Calculated properties

r2SCAN gives trigonal N2 V1 Zr1 (P3m1) (+1% biaxial strain in the (0001) plane) a lattice constant a of 3.161 Å, a lattice parameter c of 14.61 Å, a density ρ of 6.709 g/cc, a mean NN distance of 2.169 Å, a shortest center-to-vertex distance in the Zr coordination polyhedron of 2.223 Å and a largest Zr–ligand distance in the first coordination shell of 2.272 Å. PBEsol gives Cr3Rh13 (Amm2) a lattice constant a of 7.469 Å, a unit cell dimension b of 7.479 Å, a lattice parameter c of 7.542 Å, a density ρ of 11.78 g/cc, a mean NN distance of 2.583 Å and a shortest center-to-vertex distance in the Rh coordination polyhedron of 2.543 Å. r2SCAN gives orthorhombic Mg3 Te4 Y1 (Cmmm) (+2% biaxial strain in the (001) plane) a lattice constant a of 8.832 Å, a unit cell dimension b of 12.38 Å, a lattice parameter c of 4.147 Å, a density ρ of 4.923 g/cc, a mean NN distance of 3.013 Å and a shortest center-to-vertex distance in the Te coordination polyhedron of 2.964 Å. HSE06+D3 gives triclinic C6H4F4Br2P2 (P-1) (at 3 GPa) a lattice constant a of 5.649 Å, a unit cell dimension b of 6.159 Å, a lattice parameter c of 8.047 Å, a density ρ of 2.610 g/cc, a mean NN distance of 1.332 Å and a shortest center-to-vertex distance in the C coordination polyhedron of 1.082 Å. HSE06 gives Ca3MgS4 (Cmmm) a lattice constant a of 7.891 Å, a unit cell dimension b of 11.17 Å, a lattice parameter c of 3.947 Å, a density ρ of 2.604 g/cc and a mean NN distance of 2.753 Å. HSE06 gives orthorhombic Mg2 O3 V1 (Immm) (+2% uniaxial strain along [010]) a lattice constant a of 2.955 Å, a unit cell dimension b of 4.338 Å, a lattice parameter c of 9.011 Å, a density ρ of 4.242 g/cc, a mean NN distance of 2.087 Å and a shortest center-to-vertex distance in the O coordination polyhedron of 2.066 Å. r2SCAN predicts that trigonal Fe5 Si1 (P-3m1) has a lattice constant a of 4.005 Å, a lattice parameter c of 4.947 Å, a density ρ of 7.425 g/cc and a mean NN distance of 2.441 Å. HSE06 gives orthorhombic nickel niobate (Cmmm) (remark: not the ground state) a lattice constant a of 6.567 Å, a unit cell dimension b of 6.682 Å, a lattice parameter c of 9.244 Å, a density ρ of 5.575 g/cc and a mean NN distance of 1.937 Å. PBEsol predicts that Fe7Ga (I4/mmm) has a lattice constant a of 3.989 Å, a lattice parameter c of 11.31 Å, a density ρ of 8.504 g/cc and a mean NN distance of 2.426 Å. r2SCAN gives tetragonal Pd6 Si1 (P4/mmm) a lattice constant a of 3.914 Å, a lattice parameter c of 6.890 Å, a density ρ of 10.49 g/cc, a mean NN distance of 2.515 Å, a shortest center-to-vertex distance in the Pd coordination polyhedron of 2.414 Å and a largest Pd–ligand distance in the first coordination shell of 2.820 Å. r2SCAN predicts that CaTiIrAl (P4/nmm) (-1.5% biaxial strain in the (110) plane) has a lattice constant a of 4.622 Å, a lattice parameter c of 6.377 Å, a density ρ of 7.490 g/cc, a mean NN distance of 2.740 Å, a shortest center-to-vertex distance in the Ti coordination polyhedron of 2.713 Å and a largest Ti–ligand distance in the first coordination shell of 2.850 Å. r2SCAN predicts that HfZrMo4O16 (C2) (-1% biaxial strain in the (001) plane) has a lattice constant a of 11.39 Å, a unit cell dimension b of 7.778 Å, a lattice parameter c of 7.456 Å, a density ρ of 5.372 g/cc, a mean NN distance of 1.828 Å and a shortest center-to-vertex distance in the Hf coordination polyhedron of 2.089 Å.